| crystal | space group | case | method | result |
|---|---|---|---|---|
| Pd<sub>6</sub>Y<sub>2</sub>B | R-3m | - | HSE | calculated VBM–CBM gap 0.00 eV |
| fcc iridium | Fm-3m | Ag at a substitutional site (AgIr), 1.85% Ag | MS-B86bl | near-Fermi-level density of states (DOS, window half-width ≈ 0.4 eV) 0.878 states/eV per atom |